Zn3CuS4 (P-43m) by DFT-PBEsol → bulk modulus 81 GPa
Hf4RuRh (P4/mmm) by PET-OMat-S (machine-learned potential) → bulk modulus 150 GPa
Ba2Sr2SiGe (P-4m2) by DFT-r2SCAN → bulk modulus 26 GPa
Mg5CuNi2O8 (P4/mmm) by DFT-PBEsol (remark: doubtful) → bulk modulus 173 GPa
Ti4FeC2N3 (R3m) by PET-OMat-S (machine-learned potential) → bulk modulus 270 GPa
BaVMnP2 (F222) by MACE-MPA-0 (machine-learned potential) (remark: not the ground state) → bulk modulus 67 GPa
In2CS (I-42d) by DFT-r2SCAN → bulk modulus 87 GPa
K2LiGaF6 (Fm-3m) by DFT-PBEsol → bulk modulus 51 GPa
Ta2O5 (tantala) (C2/m) by HSE06+D3(BJ) → bulk modulus 229 GPa
Au2InBi (Pmmm) by PET-OMat-S (machine-learned potential) → bulk modulus 58 GPa
Pt4SSe6Te (P3m1) by r2SCAN+D3(BJ) → bulk modulus 47 GPa
CuZrP2 (P4/nmm) by DFT-PBEsol → bulk modulus 150 GPa
ordered Mg0.5Cd0.5Te (P-4m2) by SevenNet-0 (machine-learned potential) → bulk modulus 37 GPa
Sc4Ir2Tl (R-3m) by PET-OMAD-S (machine-learned potential) → bulk modulus 112 GPa
Bi2CF2 (P-3m1) by r2SCAN+rVV10 → bulk modulus 88 GPa
Y4SiPTe2 (Imma) by PET-OMAD-S (machine-learned potential) → bulk modulus 70 GPa